First-principles data

| compound | space group | case | theory | remark | result |
|---|---|---|---|---|---|
| (100)-oriented orthorhombic MgNiSn2 surface | Cmmm, no. 65 | 4.6 Å film | GAM | - | density of electronic states g(E) within roughly 0.2 eV on either side of the Fermi level 0.596 states/eV per atom |
| monoclinic Ga6P3As2Sb | Cm, no. 8 | neutral Ga vacancy (site 5 of 6), 36-atom cell, from the pure elements | mBEEF | doubtful: it includes the strain energy of another functional's geometry | defect formation energy 3.29 eV |
| rhombohedral K2MgC2O6 | R-3m, no. 166 | neutral Mg vacancy, 44-atom cell | hybrid DFT (HSE06) | - | computed width of the largest electronic gap close to EF 5.988 eV; computed energy gap between occupied and unoccupied states 0.183 eV; total spin magnetic moment of the cell 2 μ_B; largest local magnetic moment (spin contribution) 0.094 μ_B |
| Ru2PtGa3 | - | (010) film, about 13 Å thick ({110} on the underlying cubic axes), with Ir for the outermost Ru | rMS-RPBEl | - | computed band gap Eg 0.00 eV |
| monoclinic ordered MgSnP1.5As0.5 | C2, no. 5 | Si substituting for P (site 1 of 2), 1 in 12 | rVV10 | - | computed width of the largest electronic gap close to EF 0.342 eV; computed energy gap between occupied and unoccupied states 0.082 eV |
| CrCo3 | - | thin (0001)-oriented layer, about 8 Å thick | DFT (r2SCAN) | doubtful: the cells may be in different spin or electronic states, so their differences needn't come from the stated change | work function φ 5.06 eV |
| α-HGaO2 | Pnma | (010) surface, 4.5 Å film | hybrid DFT (HSE06) | - | CBM depth below vacuum 5.00 eV |
| tetragonal La2PdGa10 | I4/mmm, no. 139 | - | hybrid DFT (HSE06) | doubtful: it includes the strain energy of another functional's geometry | ΔHf -0.61 eV atom⁻¹ |
| tetragonal MgCuO2 | P4/mmm, no. 123 | - | r2SCAN-L | - | density of electronic states g(E) within roughly 0.4 eV on either side of the Fermi level 0.360 states/eV per atom; E_mix (ref. MgO and CuO, both Fm-3m) -24.96 meV atom⁻¹ |
| (100)-oriented monoclinic AgPb2ClBr4 surface | C2/m, no. 12 | 11.9 Å film | MACE-MPA-0+D3(BJ) (machine-learned potential) | - | E_surf 0.42 J m⁻² |
| AuAgSn4 | C2/m | - | r2SCAN+rVV10 | - | density of electronic states g(E) within roughly 0.4 eV on either side of the Fermi level 0.404 states/eV per atom |
| trigonal BaInGe | P3m1, no. 156 | neutral In vacancy, 27-atom cell | DFT (PBEsol) | - | density of electronic states g(E) within roughly 0.4 eV on either side of the Fermi level 0.424 states/eV per atom |
| tetragonal CeSi2 | I4_1/amd, no. 141 | - | r2SCAN+SOC | - | density of electronic states g(E) within roughly 0.2 eV on either side of the Fermi level 1.598 states/eV per atom |
| monoclinic ordered In0.25Ga0.25Al0.5P0.5Sb0.25As0.25 | Cm, no. 8 | - | DFT (PBEsol) | - | bulk modulus 66 GPa |
| hexagonal Na6WP4 | P6_3mc, no. 186 | As substituting for P (7-fold site), 1 in 16 | SevenNet-0 (machine-learned potential) | - | energy of substitution 0.05 eV |
| (100)-oriented tetragonal ordered Hg0.4Zn0.6Te surface | I-4m2, no. 119 | 8.8 Å film | DFT (r2SCAN) | - | CBM depth below vacuum 3.88 eV |